Calculated properties

[DFT-r2SCAN] ordered GaTe0.25Se0.75 (space group Cm), sheet, 2 layers: ionization potential = 5.40 eV
[MS2] zinc-blende GaAs (space group F-43m), (110) surface, 4.1 Å film: ionization potential = 5.42 eV [experiment: ionisation energy = 5.56 eV ((110) face)]
[PBE+D4] LuInO3 (space group C2/m), (100) surface, 17.5 Å film: ionization potential = 6.18 eV
[DFT-PBEsol] ordered GaTe0.5Se0.5, neutral selenium-on-tellurium antisite in a sheet, 36-atom cell (remark: doubtful): ionization potential = 5.55 eV
[HSE06@PBE] zirconia (space group P42/nmc), (100) facet, 9.0 Å film: ionization potential = 6.27 eV
[DFT-r2SCAN] Y2CH2 (space group P-3m1), (11-20) facet, 3.6 Å film: ionization potential = 2.60 eV
[DFT (LDA)] CaKCO3F (space group P-6m2), (11-20) facet, 12.9 Å film: ionization potential = 6.04 eV
[optB86b-vdW] Pt3SSe5 (space group Cm), sheet, 1 layer (remark: doubtful): ionization potential = 5.99 eV
[rev-vdW-DF2] Bi2Sb2SeTe5 (space group Pm), sheet, 2 layers (remark: doubtful): ionization potential = 4.98 eV
[PBE+D3] ordered In0.5Ga0.5S (space group P-3m1), sheet, 2 layers: ionization potential = 6.02 eV
[r2SCAN+D3(BJ)] SnSSe (space group Pm), sheet, 2 layers: ionization potential = 6.37 eV
[PBE0@PBE] BCT-zinc oxide, (100) facet, 5.6 Å film: ionization potential = 7.25 eV [experiment: ZnO (P63mc): ionisation energy = 7.82 eV (photothreshold)]
[PBE0@PBE] lanthanum lutetium oxide (space group P3m1), (11-20) facet, 7.5 Å film: ionization potential = 5.89 eV
[DFT-PBEsol] SnGe2N4 (space group P21/m), (010) surface, 8.0 Å film: ionization potential = 5.82 eV
[DFT-PBE] La4N2S3 (space group Pnnm), (100) surface, 13.6 Å film: ionization potential = 2.96 eV
[PBE+D3(BJ)] ordered AlP0.75As0.25 (space group Cm), (010) facet, 3.9 Å film: ionization potential = 5.75 eV
[PBEsol+D3(BJ)] NaInTe2 (sodium indium telluride) (space group I4/mcm), (101) facet, 10.8 Å film: ionization potential = 4.81 eV
[DFT (LDA)] Cd2Hg3ZnTe6 (space group Cm), (010) surface, 6.7 Å film: ionization potential = 5.41 eV
[r2SCAN+rVV10] ordered NiCl1.5Br0.5 (space group C2/m), sheet, 1 layer: ionization potential = 6.93 eV
[rev-vdW-DF2] GeBiSbTe4 (space group R3m), sheet, 2 layers (remark: doubtful): ionization potential = 4.93 eV
[PBE+D3(BJ)] ordered Sn0.5Ge0.5O2 (space group P-421m), (100) facet, 9.2 Å film: ionization potential = 7.95 eV
[DFT-PBEsol] NaTaN2 (sodium tantalum nitride) (space group R-3m), (11-20) facet, 7.8 Å film: ionization potential = 3.72 eV
[DFT-PBEsol] CuPt-ordered InP0.5As0.5, (11-20) facet, 8.4 Å film: ionization potential = 5.07 eV
[DFT-PBEsol] Bi4Sb2Te6S3, sheet: ionization potential = 5.32 eV
[DFT (LDA)] Sb2SSeTe (space group R3m), sheet, 1 layer (remark: doubtful): ionization potential = 5.94 eV
[DFT-PBEsol] Sc3AlN4 (space group C2/m), (010) surface, 7.7 Å film: ionization potential = 3.50 eV
[DFT (LDA)] titanium orthosilicate (space group Cmmm), (100) facet, 12.5 Å film: ionization potential = 7.89 eV
[SCAN] SnSi3 (space group Fmm2), (010) surface, 19.2 Å film, hydrogen-capped: ionization potential = 4.45 eV
[DFT (LDA)] GaIn2P2As (space group Imm2), (100) facet, 4.2 Å film: ionization potential = 5.48 eV
[DFT-PBEsol] ordered Sn0.25Si0.25Ge0.5 (space group R3m), (11-20) facet, 4.1 Å film, hydrogen-capped: ionization potential = 4.95 eV
[DFT-PBEsol] Nb2O5 (space group Pmmn), (010) surface, 6.4 Å film: ionization potential = 5.82 eV [experiment: Nb2O5 (phase not stated): ionisation energy = 7.79 eV]
[r2SCAN+rVV10] tin monoxide (space group Pmn21), sheet, 2 layers: ionization potential = 5.50 eV [experiment: SnO (P4/nmm): ionisation energy = 4.65 eV (film, p-type, measured in air, photoelectron spectroscopy in air)]